Simulation summary

Within r2SCAN with semicore states, an In atom (bonded to 5 O at 2.02 to 2.31 Å) in amorphous indium gallium zinc oxide with an atomic ratio of In:Ga:Zn = 3:1:2 (defect-free, quenched sample 3) (remark: such values missed their lab check, which had only other elements; a learned potential made the glass) is found to have a quadrupole coupling C_Q of ¹¹⁵In of -125 MHz.

aqueous Si–N bond cleavage by HF at a SiH-NH corner site of the Si4(NH)6 cage model of silicon nitride (other corners H-terminated) (3 further explicit waters, etchant at 1 mol/L, associative path) was studied in ωB97M-V/SMD//B3LYP-D4 (remark: this method missed its lab check), where its Gibbs energy of the reactant complex relative to the separated reactants (25 °C) equals 11.4 kJ/mol, its Gibbs energy of the first transition state relative to the separated reactants (Si-F forms, 25 °C) equals 18.4 kJ/mol, its Gibbs energy of the intermediate relative to the separated reactants (adduct, 25 °C) equals -52.9 kJ/mol and its Gibbs energy of the product complex relative to the separated reactants (25 °C) equals -118.1 kJ/mol.

An O atom (bonded to 2 In, 1 Ga and 1 Zn at 1.89 to 2.48 Å) in amorphous indium gallium zinc oxide with an atomic ratio of In:Ga:Zn = 1:3:6 (defect-free, quenched sample 4) was studied in LAK on r2SCAN geometries (remark: such values missed their lab check; a learned potential made the glass), where its quadrupole coupling C_Q of ¹⁷O equals -2.33 MHz.

Within transition-state theory on rev-vdW-DF2//r2SCAN+rVV10, the reaction O-H* + AlMe2(OiPr) → O-AlMe(OiPr)* + CH4 (first ligand exchange) on amorphous HfO2 surface with an OH density of 6.7 nm⁻² (1.19 nm² cell) (remark: r2SCAN+rVV10 missed its lab check on barriers; one patch of a glass that a learned potential made) is found to have a log10 of the rate constant of crossing the barrier in s⁻¹ (from the adsorbed state, 100 °C) of 2.8, a log10 of the rate constant of crossing the barrier in s⁻¹ (from the adsorbed state, 200 °C) of 4.7, a log10 of the rate constant of crossing the barrier in s⁻¹ (from the adsorbed state, 300 °C) of 5.9 and a log10 of the rate constant of crossing the barrier in s⁻¹ (from the adsorbed state, 400 °C) of 6.8.

Within harmonic transition-state theory on rev-vdW-DF2, the reaction Ti(HBr)(NH)Br* → Ti(NH)Br* + HBr* on N/Ti-terminated TiN(100) (remark: this method missed its lab check on barriers; freeing the products takes more than this barrier; a reactant or product has no intact minimum) is found to have a log10 of the forward rate constant in s⁻¹ (200 °C) of 11.0, a log10 of the forward rate constant in s⁻¹ (300 °C) of 11.3 and a log10 of the forward rate constant in s⁻¹ (400 °C) of 11.5.

the decomposition of SiH2F2* into SiHF2* and H* over Ni/Si-terminated NiSi(010) (lattice constants ordered b < a < c) was studied in RPBE//rev-vdW-DF2 (remark: not checked against measurements), where its reaction energy (each species adsorbed separately) equals -0.46 eV.

A surface Ru atom (bonded to 6 Al and 4 Ru, and to O of the adsorbate; level with the adsorbate-free surface's top heavy atom; one of 4 alike) beside reacted H2O2 (split into 2 × OH (on Al and Ru)) on bare RuAl(110) (coverage 1.00 per nm²) was studied in PBEsol ΔSCF on r2SCAN+rVV10 geometries (remark: its lab check passed, but had no case like this; other products may be lower), where its core-level Ru 3d5/2 binding-energy shift (relative to the substrate's own line) equals -0.02 eV.

Within TASK on r2SCAN geometries, boron-doped 4H-SiC (P6_3mc) containing 1.3×10²¹ cm⁻³ of substitutional B_Si (2.78% of that sublattice) (periodic array of neutral dopants, site beside 4 C (hexagonal), at the undoped r2SCAN lattice, site symmetry 3m, no spin-orbit coupling) (remark: not checked against measurements; another form is close in energy, and other methods may prefer it) is found to have a Fermi level below the valence band edge (undoped host with as many holes in jellium) of 0.203 eV.

Within PBEsol on HSE06 geometries, an oxygen interstitial (O_i) in alpha-quartz SiO2 (#154) (charge +1, spin 1/2, about C1 symmetry, nucleus: O with 1 O at 1.31 Å and 1 Si at 1.78 Å, with the most spin) is found to have an isotropic ¹⁷O hyperfine coupling a of -16.3 MHz, an axial ¹⁷O hyperfine coupling b (A∥ = a + 2b) of -74.9 MHz, a quadrupole coupling eQVzz/h of ¹⁷O of -13.4 MHz and a net spin on the atom (in its Voronoi cell) of 0.431 electrons.

Within r2SCAN+rVV10//rev-vdW-DF2, CH2CHCCH on Al/Rh-terminated RhAl(110) (remark: the same calculation in rev-vdW-DF2 missed its lab check on binding energies) is found to have a harmonic free energy of adsorption at 10 Pa (200 °C) of -1.24 eV, a harmonic free energy of adsorption at 10 Pa (300 °C) of -0.93 eV and a harmonic free energy of adsorption at 10 Pa (400 °C) of -0.64 eV.

O on N's site in wurtzite AlN (P63mc) (with the pure elements as reservoirs) was studied in HSE06 (remark: not checked against measurements), where its formation energy with Fermi level in mid gap equals -2.11 eV, its most stable charge with Fermi level in mid gap equals 1 e and its formation energy with Fermi level at valence band top (charge +1) equals -4.91 eV.

Within HSE06, N-vacancy defect near the interface between Si3N4 and Si(001) (0.1 Å into the Si from interface 1) (remark: one site in one model; this method missed its lab check) is found to have a transition level above valence band of Si (+1/0) of 0.36 eV and a transition level above valence band of Si (0/-1) of 0.80 eV.

Within LAK on r2SCAN geometries, a Zn atom (bonded to 4 O; 2.69 Å from the defect) at an O vacancy (charge +2; the missing O was bonded to 3 In and 2 Zn; nearest metals In at 2.0 Å, In at 2.4 Å, Zn at 2.5 Å, Zn at 2.7 Å and In at 2.7 Å) in amorphous indium-zinc oxide (1:1 In:Zn) (remark: such values missed their lab check; a learned potential made the glass) is found to have a quadrupole coupling C_Q of ⁶⁷Zn of -18.9 MHz.

Within PBEsol, the polar Pca2₁ phase of HfO2 with 3.12 cat.% Be and compensating vacancies on 1.56% of O sites ((111) film at 0% biaxial strain, one quasi-random Hf31BeO63 cell) (remark: not checked against measurements) is found to have a mean static permittivity (at fixed strain) of 22.2, a static permittivity normal to the film (at fixed strain) of 23.1, a mean optical permittivity of 5.05, a static permittivity along the long axis a (at fixed strain) of 19.6, a static permittivity along b (at fixed strain) of 24.3 and a static permittivity along the polar axis c (at fixed strain) of 22.8.

the reaction hfac* → CHC(CF3)O* + CF3CO* on Rh(211) (hfac: hexafluoroacetylacetonate) was studied in rev-vdW-DF2 (remark: not checked against measurements), where its reaction energy (each species adsorbed separately) equals 0.04 eV.

Within HSE06, a phosphorus–gallium divacancy (V_P–V_Ga) in zinc-blende GaP (charge -3, spin 1/2, about Cs symmetry, nucleus: Ga with 4 P at 2.35 to 2.37 Å, 3.95 Å from the atom with the most spin, mean of 2 alike) (remark: the isotropic part lacks core polarization) is found to have a principal ⁶⁹Ga hyperfine value (smallest in size) of 139 MHz, a principal ⁶⁹Ga hyperfine value (middle in size) of 141 MHz and a principal ⁶⁹Ga hyperfine value (largest in size) of 157 MHz.

Within HSE06, V_O in the m-HfO2(010)/W(110) stack (two W(110) electrodes, O excess of 5.6 nm⁻²) (1.8 Å from the electrode's outer plane at interface 1, at a site bonded to 2 Hf + 2 W, 9.4×10¹³ per cm²) (remark: one site in one model) is found to have a number of Bader electrons that the electrode gains from the defect of 1.17.

Within PBEsol, diffusion of the Al vacancy along the Σ9 (221)[1-10] symmetric tilt grain boundary in CsCl-type NiAl (remark: not checked against measurements) is found to have a migration barrier (along [1-10]) of 1.40 eV, a migration barrier (along [11-4]) of 1.66 eV, a migration barrier in the easiest direction minus the bulk's of -0.50 eV and a migration barrier in the easiest direction minus the bulk's, plus the segregation energy of -0.78 eV.

gaseous BBrI2 (name: bromodiiodoborane) was studied in PBE0-D3(BJ)//ωB97X-D3(BJ) (remark: not checked against measurements), where its adiabatic ionization energy (the cation is rearranged) equals 9.15 eV, its vertical electron affinity equals 0.87 eV, its adiabatic electron affinity equals 1.26 eV and its anion vertical detachment energy equals 2.05 eV.

Within r2SCAN, an In atom (bonded to 6 O; 3.59 Å from the defect) at an O vacancy (charge 0; the missing O was bonded to 2 Ga and 1 Zn; nearest metals Ga at 1.4 Å, Ga at 1.5 Å, Zn at 2.8 Å, In at 2.9 Å and In at 3.4 Å) in amorphous InGaZnO4 (remark: not checked against measurements; a learned potential made the glass; includes a lasting rearrangement of the glass; with the core hole its sign may differ) is found to have an initial-state In 1s binding-energy shift (relative to its element's mean in the defect-free film) of -0.29 eV and an initial-state In 1s binding-energy shift (relative to the same atom without the defect) of -0.09 eV.

Within rev-vdW-DF2//r2SCAN+rVV10, the reaction [CH2S]H* + RuO4 → [CH2S]ORuO2(OH)* at a full inhibitor layer of methanethiol (bound by MeSH → CH3S* + ½ H2; 6.1 per nm²) on clean Cu(111) (1.48 nm² cell) (remark: not checked against measurements) is found to have a transition-state energy (relative to the separated reactants) of 0.25 eV and a reaction energy (from the separated reactants to the adsorbed products) of -1.18 eV.

Within r2SCAN, F at the coincidence interface of Mo(110) with N-terminated wurtzite AlN(000-1) (substituting on the most open Mo site, one solute atom per 0.84 nm², matched at 6:5 surface cells, rotated by 19.5°, AlN strained by 1.4% and -0.6%) (remark: not checked against measurements; an idealized interface, with no sites tried inside the AlN; the solute relaxes over 1 Å off that site) is found to have a segregation energy from a substitutional site in bulk Mo (negative if bound) of -0.19 eV.

the reaction Ir(CH3C(O)CC(CH3)O)(acac)2* → Ir(acac)2* + CH3C(O)CC(CH3)O* on Ir(111) (acac: acetylacetonate) was studied in optB88-vdW//rev-vdW-DF2 (remark: this method puts whole depositions too far uphill), where its reaction energy (each species adsorbed separately) equals -0.45 eV.

Within r2SCAN+rVV10 on rev-vdW-DF2 geometries, an ordered monolayer of the thiol C4H10S (R-SH → RS* + H*, R = butyl, H* on a surface anion) on bare wurtzite ZnO(10-10) (4.47 molecules per nm², 3 per cell) (remark: not checked against measurements) is found to have a reaction energy per molecule (from the uncoated surface and the gas, negative if favourable) of -2.17 eV.

Within HSE06 on r2SCAN geometries, P-doped Si3Ge (P-4m2) with 12.5% of the Ge sites substituted (1.5×10²¹ cm⁻³) (ordered alloy, periodic array of neutral dopants, at the undoped r2SCAN lattice, no spin-orbit coupling) (remark: this method missed its lab check; the sampled k-points may miss some valleys) is found to have a Fermi level above the valence band edge of 1.392 eV, an optical effective mass of the electrons of 0.444 m_e and a unscreened plasma energy of 2.16 eV.

Within r2SCAN+rVV10, a surface Mo atom (bonded to 10 Mo, and to C and In of the adsorbate; level with the adsorbate-free surface's top heavy atom) beside the adsorbed product of the step InMe3 → InMe2* + Me* on bare Mo(110) (coverage 0.89 per nm²) (remark: the product may have lower forms) is found to have a shortest bond length Mo-Mo of 2.64 Å, a longest bond length Mo-Mo of 3.29 Å, a bond length Mo-C (to the adsorbate) of 2.45 Å and a bond length Mo-In (to the adsorbate) of 3.02 Å.

Within PBEsol on r2SCAN geometries, the antiphase domain boundary on (110) in SiC (#216) (after sliding sideways from the ideal structure, with 10×10²⁰ free holes per cm³) (remark: not checked against measurements) is found to have a fault energy of 1748 mJ/m².

Within HSE06 (relaxed in HSE06), Cl on O's site in amorphous In-Ga-Zn oxide (In:Ga:Zn = 4:2:3) (Fermi level at the conduction band minimum, against ½Cl2 and ½O2) (remark: a learned potential made the glass; not checked against measurements; some of its traps are shallow in r2SCAN, and may ionise in a larger cell) is found to have a standard deviation over sites of the formation energy (charge -1) of 0.68 eV.

the O_N–V_Al complex at the 180° domain wall parallel to (21-30) in wz-AlN (an IDB* with a kink every 2½ cells, whose step moves those kinks, charge -2, defect at (0.333, 0.667, 0) and (0.333, 0.667, -0.5) of the non-polar parent's cell, one defect per 82 Å² of wall) was studied in PBEsol on r2SCAN+rVV10 geometries (remark: not checked against measurements; the defect partly reverses its neighbours; a well on the path isn't counted; uncorrected for its images' field, which can attract the wall), where its highest overall climb for the wall to pass the defect (easier direction) equals 1.340 eV and its highest overall climb for the wall to pass the defect (harder direction) equals 2.051 eV.

Within PBEsol, ZrO2 in the polar orthorhombic Pca2₁ phase with Al on 12.5% of the cation sublattice, layered by filling adjacent cation planes ⊥ b in turn, and charge-compensating vacancies on 3.12% of O sites (stress-free, Zr28Al4O62 cell) (remark: the polar phase is strongly distorted; linear only in small fields) is found to have a mean static permittivity (at fixed strain) of 32.0, a static permittivity along the long axis a (at fixed strain) of 21.5, a static permittivity along b (at fixed strain) of 29.8 and a static permittivity along the polar axis c (at fixed strain) of 44.6.

Within DD-RSH-CAM, interstitial boron (B_i) in rutile (TiO2) (remark: a lower state may be missing; this method missed its lab check on levels) is found to have an emission width at 300 K (hole capture at charge +2) of 0.77 eV.

Within PBEsol ΔSCF on r2SCAN+rVV10 geometries, a Cl atom (bonded to 3 W of the surface) of adsorbed atomic Cl on bare W(110) (coverage 0.88 per nm²) (remark: not checked against measurements) is found to have a core-level Cl 2p3/2 binding-energy shift (relative to Cl bonded to H in gaseous HCl, after adding the adsorbate-free surface's work function) of -2.81 eV.